Calculated properties

[r2SCAN+rVV10] short-circuited Ir(110)/Hf₀.₅Zr₀.₅O₂(001)/Ir(110) capacitor with a polar Pca2_1 film, 8 cation planes thick, ordered alloy, fcc Ir strained to fit the film, abrupt single-domain model, polarization counted from cubic fluorite, at the interface that the polarization points toward (remark: not checked against measurements): areal number density of film O to electrode Ir contacts = 7.6 per nm², minimum d(O–Ir) across the interface (film O, electrode Ir) = 2.09 Å, interatomic distance averaged over O(film)···Ir(electrode) contacts = 2.14 Å, areal number density of film Zr to electrode Ir contacts = 12.6 per nm², minimum d(Zr–Ir) across the interface (film Zr, electrode Ir) = 2.63 Å, interatomic distance averaged over Zr(film)···Ir(electrode) contacts = 3.12 Å
[r2SCAN+rVV10] a shorted capacitor of tetragonal (P4mm) PbZr0.5Ti0.5O3 (001) between IrO2-ended SrIrO3(001) electrodes, 17 cation planes thick, ending in PbO, ordered alloy, cubic perovskite SrIrO3 strained to fit the film, abrupt single-domain model, at the interface that the polarization points toward (remark: not checked against measurements): areal number density of film O to electrode Ir contacts = 6.3 per nm², minimum d(O–Ir) across the interface (film O, electrode Ir) = 2.04 Å, interatomic distance averaged over O(film)···Ir(electrode) contacts = 2.08 Å, areal number density of film Pb to electrode O contacts = 25.2 per nm², minimum d(Pb–O) across the interface (film Pb, electrode O) = 2.49 Å, interatomic distance averaged over Pb(film)···O(electrode) contacts = 2.49 Å
[r2SCAN+rVV10] MFM capacitor at V = 0 (film: Pca21 Hf₀.₅Zr₀.₅O₂ (001), both electrodes: IrO₂ (100) with O termination), 4 cation planes thick, ordered alloy, rutile IrO2 strained to fit the film, abrupt single-domain model, polarization counted from cubic fluorite, polarity named as it started, at the interface that the polarization points away from (remark: not checked against measurements; the film distorted out of its phase; the film reconstructed here): areal number density of film O to electrode Ir contacts = 7.6 per nm², minimum d(O–Ir) across the interface (film O, electrode Ir) = 1.90 Å, interatomic distance averaged over O(film)···Ir(electrode) contacts = 1.97 Å, areal number density of film Hf to electrode O contacts = 6.3 per nm², minimum d(Hf–O) across the interface (film Hf, electrode O) = 2.11 Å, interatomic distance averaged over Hf(film)···O(electrode) contacts = 2.31 Å
[r2SCAN+rVV10] short-circuited Ir/BaTiO₃/Ir heterostructure (tetragonal P4mm film, all layers (001)-oriented), 17 cation planes thick, ending in TiO2, fcc Ir strained to fit the film, abrupt single-domain model, at the interface that the polarization points toward (remark: not checked against measurements): areal number density of film O to electrode Ir contacts = 12.7 per nm², minimum d(O–Ir) across the interface (film O, electrode Ir) = 2.05 Å, interatomic distance averaged over O(film)···Ir(electrode) contacts = 2.05 Å, areal number density of film Ti to electrode Ir contacts = 25.4 per nm², minimum d(Ti–Ir) across the interface (film Ti, electrode Ir) = 2.78 Å, interatomic distance averaged over Ti(film)···Ir(electrode) contacts = 2.78 Å
[r2SCAN+rVV10] short-circuited Ir/KNbO₃/Ir heterostructure (tetragonal P4mm film, all layers (001)-oriented), 17 cation planes thick, ending in NbO2, fcc Ir strained to fit the film, abrupt single-domain model, at the interface that the polarization points away from (remark: not checked against measurements): areal number density of film O to electrode Ir contacts = 12.7 per nm², minimum d(O–Ir) across the interface (film O, electrode Ir) = 2.08 Å, interatomic distance averaged over O(film)···Ir(electrode) contacts = 2.08 Å, areal number density of film Nb to electrode Ir contacts = 25.4 per nm², minimum d(Nb–Ir) across the interface (film Nb, electrode Ir) = 2.87 Å, interatomic distance averaged over Nb(film)···Ir(electrode) contacts = 2.87 Å